Sr$_3$Al$_4$Sn$_2$ (P$\bar{6}$2m, #189), 119Sn Mössbauer effect
functional: r2SCAN meta-GGA
isomer shift against CaSnO3 or SnO2 (Sn): 2.05 mm/s
quadrupole splitting (Sn): 2.12 mm/s
field gradient Vzz (Sn): -25.6 ×10²¹ V/m²
field gradient's asymmetry (Sn): 0.00